| Compound | Case | Functional | Remark | Result |
|---|---|---|---|---|
| amorphous InGaZnO4 (cooled at 270 K/ps) | Ga atom (bonded to 4 O; 3.59 Å from the defect) at an O vacancy holding one H (charge +1; as H on metal; the missing O was bonded to 2 In and 1 Ga; nearest metals Ga at 1.5 Å, In at 2.2 Å, In at 2.7 Å, Ga at 3.5 Å and Ga at 3.6 Å) | LAK on r2SCAN geometries | such values missed their lab check; a learned potential made the glass | NQCC C_Q for Ga-71 -11.1 MHz |
| AlCl3 adsorbed on amorphous SiO2 (OSiMe3: 2.1 nm⁻², OH: 2.1 nm⁻²) | associative (non-dissociative) adsorption at 0.69 nm⁻² | RPA@PBEsol//r2SCAN+rVV10 | not checked against measurements; distant slab atoms move, so it may depend on the cell's size; one small patch, and a learned potential made the glass; counts from the monomer, though the vapour can be largely dimers; the surface is metastable, as it has a lower form | E_slab+ads − E_slab − E_ads,free -1.43 eV |
| unsupported (110) nanosheet comprising 6 cationic layers of t-HfO2 (P42/nmc) | Miller indices refer to a 3.6 × 3.6 × 5.2 Å cell, 2 O per 26 Å² cell on each surface replaced by 2 F each | r2SCAN+rVV10 | not checked against measurements; it may have no barrier to the lower form; only metastable | effective coordination number in cation layer 1 from the surface, averaged over both faces 6.9; effective coordination number in cation layer 2 from the surface, averaged over both faces 6.6; effective coordination number in cation layer 3 from the surface, averaged over both faces 6.8 |
| S in place of one Ru atom 4.6 Å below the Ru(10-10) surface | - | r2SCAN+rVV10 on rescaled rev-vdW-DF2 geometries | the same calculation in rev-vdW-DF2 missed its lab check on pure metals | formation energy of substitutional S on the Ru site relative to H2S(g) − H2(g) and Ru(s) 2.11 eV |
| silicon (100)-(2×1) with a single fluorine on each dimer atom | etch step (*Si)2(*SiF)SiF → the surface without it + SiF2(g) (SiF2 leaving, with its neighbour's F), surface unit cell of 1.18 nm² | r2SCAN+rVV10 | not checked against measurements | reaction energy to separated products at the most favorable site found 4.92 eV |
| hydroxyl-terminated α-Al2O3(0001) (15.3 μ-OH/nm²) | band of the Al-O stretch of OH bonded to two Al (the lower in wavenumber of 2 such; 2 modes per cell) at the reacting site after the step O-H* + MoOCl4 → O-MoOCl3* + HCl, 1.4 nm² supercell | rev-vdW-DF2 | not checked against measurements; the product may have lower forms; less sure, as it couples to atoms that were held | IR band intensity per simulation cell (electric field along the surface normal) 2.7 km/mol |